First-principles data

DFT (r2SCAN) run on Ga3AlP4 [P-43m], interstitial O, an ordered alloy finished: nearest-neighbour O–P distance, charge state 0 = 1.58 Å, nearest-neighbour O–Al distance, charge state -2 = 1.84 Å